[HSE06] Fe5Co3Pd2 (space group P4/mmm), (101) surface, 5.4 Å film: DOS within ~0.2 eV of E_F = 0.286 states/eV per atom, spin polarization ratio near the Fermi energy = -17.44 %
[EAM (force field)] NiAgCu3 (space group R3m), (11-20) surface, 3.9 Å film: γ_surf = 1.54 J/m²
[PBEsol] tetragonal CoMg3In (space group P4/mmm): volume per atom = 22.1 Å^3/atom
[LDA] rhombohedral In2CrAlO6 (space group R3): bulk modulus K = 200 GPa
[r²SCAN] Mg3YCu8 (space group Cm), neutral Cu vacancy (site 2 of 4), 36-atom cell, from the pure elements: formation energy E_f = 1.24 eV
[r²SCAN] trigonal In2GaAs2Sb (space group P-3m1), Si-for-Ga substitution, sublattice concentration 1/4: DOS within ~0.4 eV of E_F = 0.427 states/eV per atom
[HSE06] Pt5Ni, slab cut parallel to the (010) plane, around 12 angstroms thick, outermost platinum swapped out for palladium (remark: doubtful): net spin moment = 0.57 μB per atom
[PBEsol] rhombohedral Rh2ZnSn4 (space group R-3m): DOS within ~0.2 eV of E_F = 0.412 states/eV per atom